diffusion of the Si vacancy along the coincidence interface of C54 TiSi2(001) with Ru(0001), matched at 1:3 surface cells, rotated by 29.9°, Ru strained by 2% and 1.4%, with a the shortest axis and c the longest
functional: RPBE
remark: the same calculation in r2SCAN missed its lab check; an idealized interface
defect segregation energy with respect to bulk TiSi₂ (negative = bound): -0.51 eV

chlorine substituting for oxygen in amorphous In₂O₃, charge +1, as a chloride ion, with Cl bonded to In at 2.48 Å, In at 2.72 Å, In at 2.73 Å, In at 2.74 Å
functional: r2SCAN
remark: a learned potential made the glass
wavenumber of the highest harmonic normal mode of the defect in a frozen host: 272 cm-1
Bader charge of that Cl: -0.64 e

amorphous In-Ga oxide (In:Ga = 1:1), In atom (neighbours O at 2.08, 2.15, 2.19, 2.21, 2.24 and 2.39 Å; nearest metal In at 3.18 Å; 3.15 Å from the defect) at interstitial H (charge +1; as a hydroxyl; nearest metals Ga at 2.3 Å, Ga at 2.3 Å, Ga at 2.5 Å, Ga at 2.9 Å and In at 3.2 Å)
functional: HSE06 on r2SCAN geometries
remark: such values missed their lab check, which had only other elements; a learned potential made the glass
quadrupole coupling constant C_Q of ¹¹⁵In: 281 MHz
quadrupole asymmetry parameter η: 0.48

monoclinic gallium sesquioxide, Mg atom occupying a Ga lattice site (Mg_Ga), 4i site, CN = 6 (O), mean d = 2.00 Å
functional: r2SCAN with HSE06 band edges + a polaron self-interaction correction
remark: this method missed its lab check on levels
zero-phonon line energy E_ZPL for capture of an electron by the defect with charge 0: 2.92 eV
lattice reorganization energy λ (e⁻ capture, initial q = 0): 1.08 eV
average vibrational quantum for electron capture by a centre of charge 0: 55 meV
lower bound on the Huang–Rhys factor S for electron capture in charge state 0: 19.7
classical energy barrier to non-radiative electron capture by the defect in charge state 0: 0.78 eV
spectral width of the emission at T = 300 K (e⁻ capture, initial q = 0): 0.65 eV

*CH₃C(CH₂)CH₂ → *CH₃C(CH)CH₂ + *H over W(110)
functional: harmonic transition-state theory on rev-vdW-DF2
remark: this method missed its lab check on barriers
log10 of the rate constant of the forward reaction in s⁻¹ at 200 °C: 10.3
log10 of the rate constant of the forward reaction in s⁻¹ at 300 °C: 10.9
log10 of the rate constant of the forward reaction in s⁻¹ at 400 °C: 11.3
log10(k_rev/s⁻¹) at 300 °C, per site at unit coverages: 5.8

a-InGaZnO₄ with OH coverage of 6.9 nm⁻², C atom (in CH3O; bonded to 3 H and O) of reacted MeOH (split into CH3O (on Ga) and H (on O)), adsorbed at an areal density of 0.86/nm²
functional: HSE06 ΔSCF on r2SCAN+rVV10 geometries
remark: its lab check passed, but had no case like this; one small patch, and a learned potential made the glass; the surface is metastable, as it has a lower form; other products may be lower
C 1s core ionization energy (relative to the vacuum level of the surface with no adsorbate, calibrated using one experimental peak): 291.07 eV

monoclinic zirconium(IV) oxide (space group P2₁/c, No. 14), defect pair of a C atom occupying an O lattice site and a N atom occupying an O lattice site (C_O–N_O), most favourable atomic arrangement for each defect charge
functional: HSE06
remark: the supercell may bias an open shell's anisotropy; its two charges lie on unlike sites or axes; not checked against measurements
ε(+2/+1) − E_VBM at ΔV/V = -1.5% (hydrostatic): 3.192 eV
ε(+2/+1) − E_VBM at ΔV/V = +1.5% (hydrostatic): 3.237 eV
ε(+2/+1) − E_VBM at -2% biaxial (001) strain: 3.062 eV
ε(+2/+1) − E_VBM at +2% biaxial (001) strain: 3.383 eV
thermodynamic transition level ε(+2/+1) relative to the valence band maximum, uniaxial stress along [100] giving -1% strain: 3.215 eV
thermodynamic transition level ε(+2/+1) relative to the valence band maximum, uniaxial stress along [100] giving +1% strain: 3.196 eV

SiPh(OMe)3 adsorbed on β-Si3N4(0001) with 6.0 F and 6.0 NH per nm², coverage 0.67 per nm², intact
functional: r2SCAN+rVV10
net charge of the adsorbed species by Bader partitioning: 0.04 e
adsorption-induced vacuum level shift: -0.44 eV

the gas-phase reaction Al(NMe2)2(OiPr) → Al(NMe2)(OiPr) + NMe2
functional: a collision-limit estimate on CCSD(T)//PBE0-D3(BJ)
remark: not checked against measurements
maximum possible log10 k∞ at 200 °C, k∞ in s⁻¹: -22.3
maximum possible log10 k∞ at 300 °C, k∞ in s⁻¹: -14.9
maximum possible log10 k∞ at 400 °C, k∞ in s⁻¹: -9.7

reaction AlH(acac)* → Al(acac)* + H* on Al/Ir-terminated IrAl(110), acac: acetylacetonate
functional: r2SCAN+rVV10//rev-vdW-DF2
remark: the same calculation in rev-vdW-DF2 missed its lab check; a bond is so stretched that an adsorbate may be little more than its pieces
forward activation barrier from the adsorbed reactant: 0.21 eV

gas-phase reaction Ti(NEt2)4 → TiH(NEt2)3 + EtN=CHMe
functional: transition-state theory on PBE0-D3(BJ)
remark: not checked against measurements
log10 of the high-pressure-limit rate constant in s⁻¹ at 200 °C: -9.4
log10 of the high-pressure-limit rate constant in s⁻¹ at 300 °C: -5.5
log10 of the high-pressure-limit rate constant in s⁻¹ at 400 °C: -2.8

C₂H₂_ad → 2 CH_ad on Si/Ti-terminated Ti₅Si₃(0001)
functional: rev-vdW-DF2
remark: the saddle has no imaginary mode on a rigid slab; the program warned about an electronic state; the barrier may be too low, as DFT didn't follow the whole path
length of the breaking C-C bond at the TS: 2.36 angstrom
net adsorbate charge at the transition state from Bader analysis: -2.53 e
E_ZPE(TS) − E_ZPE(IS): -0.12 eV